First-principles data

Within r2SCAN+rVV10, the reaction Mo(CO)6 → Mo(CO)5* + CO* at a full inhibitor layer of acetylacetone (enol) (bound by Hacac → C5H7O2* + ½ H2; 3.4 per nm²) on TiN(100) (clean surface) (surface cell area 1.78 nm²) (remark: not checked against measurements; its electronic state is in doubt) is found to have an activation barrier (from the adsorbed state) of 1.60 eV.

The reaction O-H* + Hf(OtBu)4 → O-Hf(OtBu)3* + tBuOH (Hf(OtBu)4 = tetrakis(tert-butoxo)hafnium) at a full inhibitor layer of (dimethylamino)trimethylsilane (bound by SiMe3(NMe2) + H* → SiC3H9* + C2H7N; 2.5 per nm²) on amorphous HfO$_{2}$ with 6.7 OH/nm² (surface cell area 1.19 nm²) was studied in rev-vdW-DF2//r2SCAN+rVV10 (remark: not checked against measurements; a surface atom is drawn up, over an unknown barrier; an unconfirmed saddle; crowded by its periodic images; one patch of a glass that a learned potential made; the top may be a constrained point on the way into the layer), where its activation barrier (from the adsorbed state) equals 1.58 eV.